First-principles data

r²SCAN gives Ce$_{2}$InS$_{5}$ (space group Pbam) a V$_{zz}$ at the In nucleus of 5.19 ×10²¹ V/m², an EFG asymmetry (In) of 0.68, an In quadrupolar coupling magnitude of 96.9 MHz and a position of the highest-frequency peak in the indium NQR spectrum of 15.5 MHz.
r²SCAN+rVV10 gives BaSn5Te7 (space group Cmcm) a V$_{zz}$ at the Ba nucleus of 6.61 ×10²¹ V/m², an EFG asymmetry (Ba) of 0.22, a Ba quadrupolar coupling magnitude of 37.7 MHz and a position of the highest-frequency peak in the barium NQR spectrum of 19.0 MHz.
r²SCAN predicts that Ti3CSe (space group Cmcm) has a V$_{zz}$ at the C nucleus of -0.58 ×10²¹ V/m², an EFG asymmetry (C) of 0.06, a V$_{zz}$ at the Se nucleus of -7.76 ×10²¹ V/m² and an EFG asymmetry (Se) of 0.73.
r²SCAN predicts that Ba2MgZn3Ga4 (space group P-4m2) has a V$_{zz}$ at the Ba nucleus of 4.89 ×10²¹ V/m², an EFG asymmetry (Ba) of 0.27, a Ba quadrupolar coupling magnitude of 27.9 MHz, a position of the highest-frequency peak in the barium NQR spectrum of 14.1 MHz, a V$_{zz}$ at the Mg nucleus of -0.59 ×10²¹ V/m² and an EFG asymmetry (Mg) of 0.00.
r²SCAN predicts that V2WCr3 (space group Cmmm) has a V$_{zz}$ at the V nucleus of 0.01 ×10²¹ V/m², a V$_{zz}$ at the W nucleus of -1.81 ×10²¹ V/m² and an EFG asymmetry (W) of 0.28.
r²SCAN gives MgCu$_{2}$Au$_{2}$ (space group C2/m) a V$_{zz}$ at the Mg nucleus of 1.00 ×10²¹ V/m², an EFG asymmetry (Mg) of 0.11, a Mg quadrupolar coupling magnitude of 4.81 MHz, a position of the highest-frequency peak in the magnesium NQR spectrum of 1.44 MHz, a V$_{zz}$ at the Cu nucleus of -0.95 ×10²¹ V/m² and an EFG asymmetry (Cu) of 0.85.
r²SCAN predicts that Sr$_{3}$Hf$_{2}$ZrAs$_{6}$ (space group C2/m) has a V$_{zz}$ at the Hf nucleus of -4.11 ×10²¹ V/m², an EFG asymmetry (Hf) of 0.00, a Hf quadrupolar coupling magnitude of 335 MHz, a position of the highest-frequency peak in the hafnium NQR spectrum of 71.7 MHz, a V$_{zz}$ at the Zr nucleus of -1.62 ×10²¹ V/m² and an EFG asymmetry (Zr) of 0.04.
r²SCAN predicts that LaFe2Si2 (space group I4/mmm) has a V$_{zz}$ at the La nucleus of -7.00 ×10²¹ V/m², an EFG asymmetry (La) of 0.04, a La quadrupolar coupling magnitude of 34.9 MHz, a position of the highest-frequency peak in the lanthanum NQR spectrum of 7.48 MHz, a V$_{zz}$ at the Fe nucleus of -0.18 ×10²¹ V/m² and an EFG asymmetry (Fe) of 0.88.
r²SCAN+rVV10 predicts that CsGaZrBr$_{6}$ (space group P$\bar{3}$1c) has a V$_{zz}$ at the Cs nucleus of -2.67 ×10²¹ V/m², an EFG asymmetry (Cs) of 0.00, a Cs quadrupolar coupling magnitude of 0.222 MHz, a position of the highest-frequency peak in the cesium NQR spectrum of 0.048 MHz, a V$_{zz}$ at the Ga nucleus of 0.65 ×10²¹ V/m² and an EFG asymmetry (Ga) of 0.00.
r²SCAN gives Pd2PtB (space group Imm2) a V$_{zz}$ at the Pd nucleus of -2.09 ×10²¹ V/m², an EFG asymmetry (Pd) of 0.84, a Pd quadrupolar coupling magnitude of 33.3 MHz, a position of the highest-frequency peak in the palladium NQR spectrum of 9.05 MHz, a V$_{zz}$ at the B nucleus of 0.53 ×10²¹ V/m² and an EFG asymmetry (B) of 0.53.
r²SCAN predicts that A15 Ti$_{3}$Ir has a V$_{zz}$ at the Ti nucleus of 5.88 ×10²¹ V/m², an EFG asymmetry (Ti) of 0.02, a Ti quadrupolar coupling magnitude of 35.1 MHz and a position of the highest-frequency peak in the titanium NQR spectrum of 7.52 MHz.
r²SCAN+rVV10 gives TlLuMnSe$_{3}$ (space group Cmcm) a V$_{zz}$ at the Tl nucleus of 2.87 ×10²¹ V/m², an EFG asymmetry (Tl) of 0.57, a V$_{zz}$ at the Lu nucleus of 8.70 ×10²¹ V/m², an EFG asymmetry (Lu) of 0.24, a Lu quadrupolar coupling magnitude of 734 MHz and a position of the highest-frequency peak in the lutetium NQR spectrum of 156 MHz.